The (100) surface of LaRh2P2 (space group P4/nmm) (10.4 Å film) was studied in vdW-DF3-opt2, where its work function equals 4.14 eV.
The (110) face of AlCuNiTi (space group No. 216) (6.2 Å thick film) was studied in PBEsol, where its work function equals 4.38 eV.